Computed values

[r2SCAN meta-GGA] V3Ir2Pt in Imma, No. 74: average V Bader charge = 1.17 e, average Ir Bader charge = -1.19 e, average Pt Bader charge = -1.14 e
[r2SCAN meta-GGA] Nb4InB2P in P-6m2, No. 187: average Nb Bader charge = 1.26 e, average In Bader charge = -0.54 e, average B Bader charge = -1.63 e, average P Bader charge = -1.24 e
[r2SCAN meta-GGA] GdPt3 in Pm-3m, No. 221: average Gd Bader charge = 1.65 e, average Pt Bader charge = -0.55 e
[r2SCAN meta-GGA] Sc2Rh3Si in R-3m, No. 166: average Sc Bader charge = 1.58 e, average Rh Bader charge = -1.17 e, average Si Bader charge = 0.36 e
[r2SCAN+rVV10] Na2Pb3ThSe6 in C2/m: average Na Bader charge = 0.86 e, average Pb Bader charge = 0.97 e, average Th Bader charge = 2.21 e, average Se Bader charge = -1.14 e
[r2SCAN meta-GGA] Pb4LaSb3O13 in R3m: average Pb Bader charge = 1.38 e, average La Bader charge = 2.20 e, average Sb Bader charge = 3.09 e, average O Bader charge = -1.31 e
[r2SCAN meta-GGA] Cu14ZnAs in Amm2, No. 38: average Cu Bader charge = 0.01 e, average Zn Bader charge = 0.29 e, average As Bader charge = -0.41 e
[r2SCAN meta-GGA] YPd5In2 in I4/mmm, No. 139: average Y Bader charge = 1.76 e, average Pd Bader charge = -0.60 e, average In Bader charge = 0.61 e
[r2SCAN+rVV10] C12H14N2O6P2Zn in P-1, No. 2: average N Bader charge = -1.34 e, average H Bader charge = 0.17 e, average Zn Bader charge = 1.41 e, average C Bader charge = 0.06 e, average P Bader charge = 3.67 e, average O Bader charge = -1.51 e
[r2SCAN+U+rVV10] VOI in Pmmn, No. 59: average V Bader charge = 1.79 e, average O Bader charge = -1.30 e, average I Bader charge = -0.49 e
[r2SCAN meta-GGA] Li4Sr3Si2N6 in C2/m, No. 12: average Li Bader charge = 0.86 e, average Sr Bader charge = 1.45 e, average Si Bader charge = 3.07 e, average N Bader charge = -2.32 e
[r2SCAN+rVV10] AlNb2Te4 in P21/c, No. 14: average Al Bader charge = 1.16 e, average Nb Bader charge = 0.97 e, average Te Bader charge = -0.77 e
[r2SCAN meta-GGA] La8CoRhIr2 in P2/m, No. 10: average La Bader charge = 1.05 e, average Co Bader charge = -1.84 e, average Rh Bader charge = -2.07 e, average Ir Bader charge = -2.25 e
[r2SCAN meta-GGA] LaPdAg2 in Cmcm, No. 63: average La Bader charge = 1.56 e, average Pd Bader charge = -0.70 e, average Ag Bader charge = -0.43 e
[r2SCAN+rVV10] CsNiThSe3 in P-1, No. 2: average Cs Bader charge = 0.80 e, average Ni Bader charge = 0.32 e, average Th Bader charge = 2.19 e, average Se Bader charge = -1.10 e
[r2SCAN+rVV10] Cs8As2Te in Immm, No. 71: average Cs Bader charge = 0.65 e, average As Bader charge = -1.87 e, average Te Bader charge = -1.46 e
[r2SCAN+rVV10] RbGeTaSe5 in P-1: average Rb Bader charge = 0.84 e, average Ge Bader charge = 1.00 e, average Ta Bader charge = 1.95 e, average Se Bader charge = -0.76 e
[r2SCAN+rVV10] AgSnSi2Te6 in C2/c, No. 15: average Ag Bader charge = 0.20 e, average Sn Bader charge = 0.76 e, average Si Bader charge = 0.83 e, average Te Bader charge = -0.44 e
[r2SCAN meta-GGA] CaAg5Zn7 in Imm2, No. 44: average Ca Bader charge = 1.43 e, average Ag Bader charge = -0.39 e, average Zn Bader charge = 0.08 e
[r2SCAN meta-GGA] Zr6C4P in Cmcm, No. 63: average Zr Bader charge = 1.72 e, average C Bader charge = -2.12 e, average P Bader charge = -1.86 e
[r2SCAN+rVV10] Sc3SBr7 in P3m1, No. 156: average Sc Bader charge = 1.90 e, average S Bader charge = -1.14 e, average Br Bader charge = -0.65 e
[r2SCAN+rVV10] K2NaI3 in Immm, No. 71: average K Bader charge = 0.82 e, average Na Bader charge = 0.88 e, average I Bader charge = -0.84 e
[r2SCAN meta-GGA] ThPaNi2As2 in P-3m1, No. 164: average Th Bader charge = 1.73 e, average Pa Bader charge = 1.64 e, average Ni Bader charge = -0.57 e, average As Bader charge = -1.12 e
[r2SCAN meta-GGA] CaYZnIn in P4mm, No. 99: average Ca Bader charge = 1.30 e, average Y Bader charge = 1.44 e, average Zn Bader charge = -1.37 e, average In Bader charge = -1.38 e